Within rev-vdW-DF2, the H₂* + O* -> OH* + H* step on the Ru(101̄5) slab (remark: this method missed its lab check) is found to have an activation barrier from the separately adsorbed reactants of 0.91 eV. the reaction CHCHCHCHCHCHO* + O* → CHCHCHCHCHCO* + OH* on Rh(111) was studied in r2SCAN+rVV10//rev-vdW-DF2 (remark: the same calculation in rev-vdW-DF2 missed its lab check; the slab's lower magnetic state isn't used), where its activation barrier from the separately adsorbed reactants equals 1.62 eV.